Within r2SCAN+rVV10, an unsupported (001) nanosheet comprising 6 cationic layers of orthorhombic Pbcn-ZrO$_2$ (indices defined for lattice constants 5.0, 5.6, 5.2 Å, nothing adsorbed) (remark: not checked against measurements; the Pbcn crystal isn't quite a minimum; the film left that phase as it relaxed, and what it became depends on the search) is found to have an effective coordination number (ECN) in cation layer 1 from the surface, top and bottom averaged of 4.9, an effective coordination number (ECN) in cation layer 2 from the surface, top and bottom averaged of 6.4 and an effective coordination number (ECN) in cation layer 3 from the surface, top and bottom averaged of 6.4.
Within DFT-PBEsol, Pca2₁ ZrO$_2$ with 6.25% Al on cation sites, compensated by vacancies on 1.56% of O sites ((001) film, biaxial strain ε = -1%, one Zr$_{30}$Al$_2$O$_{63}$ quasirandom cell, lowest-lying unconstrained +P to −P path found, 32 f.u.) (remark: not checked against measurements) is found to have a ferroelectric switching barrier of 36.3 meV per formula unit.
clean, flat fcc Cu(332) surface (minimal surface repeat unit) was studied in DFT-r2SCAN, where its surface interlayer relaxation Δd$_{12}$/d$_0$ (negative for contraction) equals -18.6 %.
An O atom (bonded to 2 Ga and 1 Zn at 1.86 to 1.93 Å) in non-crystalline Ga-Zn oxide of metal composition Ga:Zn = 1:1 (quenched structure 2, no defects) was studied in LAK on r2SCAN geometries (remark: such values missed their lab check; a learned potential made the glass), where its NQCC C_Q for ¹⁷O equals 4.40 MHz.
Within rev-vdW-DF2, solid Mo(iPr-amd)(C5Me5)(NtBu) (crystal of discrete molecules, P212121, 4 f.u. per primitive cell) is found to have a ρ of 1.285 g/cm3, a minimum cell length of 9.015 angstrom, a second-longest unit-cell edge of 14.758 angstrom and a max(a, b, c) of 17.238 angstrom.
Within ωB97M-V//ωB97X-D3(BJ), the gas-phase dissociation SiCpH⁻ (rearranged) → SiCp⁻ (rearranged) + H (remark: not checked against measurements; a ground state's spin is unsure) is found to have a dissociation energy (T = 0 K) of 2.89 eV.
Within r2SCAN+rVV10, the etch step *TiF + *F → TiF2(g) (the Ti is an adatom, and takes F from the terrace) on Ti(0001) with a terrace F coverage of 7.6 nm⁻² (1.19 nm² slab cell) (remark: not checked against measurements; r2SCAN+rVV10's magnetism here may be an artefact; the initial surface has a lower form) is found to have a surface reaction energy before product desorption of 0.36 eV and a reaction energy to the most stable adsorbed product state found of 0.16 eV.
Ge [#227] ([100] compression with full transverse and shear relaxation) was studied in DFT-r2SCAN, where its length of the most stretched Ge–Ge bond at 0% compressive strain equals 2.460 angstrom, its length of the most stretched Ge–Ge bond at 0.8% compressive strain equals 2.457 angstrom, its length of the most stretched Ge–Ge bond at 2% compressive strain equals 2.453 angstrom, its length of the most stretched Ge–Ge bond at 4% compressive strain equals 2.446 angstrom, its length of the most stretched Ge–Ge bond at 6% compressive strain equals 2.442 angstrom and its length of the most stretched Ge–Ge bond at 8% compressive strain equals 2.438 angstrom.
Within r2SCAN+rVV10, the band of the Si-H stretch of SiH bonded to two Ge and Si (one mode per cell) at the reacting site after the step Si2H6(g) → Si2H5* + H* (at the two atoms of one dimer (bare Si and bare Si)) on clean Si0.25Ge0.75(001)-2×1 (2.5 nm² per periodic cell) (remark: the product may have lower forms) is found to have an average length of the stretching bonds of 1.493 angstrom and a Cartesian harmonic force constant k coupling the two atoms along their bond of 16.1 eV/Å².
Ni lattice sites left vacant at random in Ni$_3$Si [#221] (c = 5.8/100 per lattice site, or 8% relative to Ni sites only) was studied in DFT-PBEsol, where its minimum Si–Si nearest-neighbor distance equals 3.29 angstrom, its shortest Si–Ni distance equals 2.26 angstrom and its minimum Ni–Ni nearest-neighbor distance equals 2.37 angstrom.
Within DFT-r2SCAN, O interstitial in 2:3:1 (In:Ga:Zn) amorphous In-Ga-Zn oxide (peroxo site (q = 0 geometry), O(1)–In 2.10/2.13 Å, O(2)–Ga 1.91 Å, O(2)–In 2.33 Å) (remark: a learned potential made the glass; not checked against measurements, and a related check on crystals missed; the RPA puts such levels lower in energy; one site in one model) is found to have an E$_{CBM}$ - E(0/2−) of 0.92 eV.
Within DFT-r2SCAN, a Ga atom (bonded to 5 O at 1.84 to 2.14 Å) in amorphous phase of In-Ga-Zn-O with 4:2:3 cation stoichiometry (quenched structure 1, no defects) (remark: such values missed their lab check; a learned potential made the glass; the sign means little, as η is near 1) is found to have a ⁷¹Ga quadrupolar coupling constant C_Q of -15.5 MHz and an EFG asymmetry parameter η of 0.95.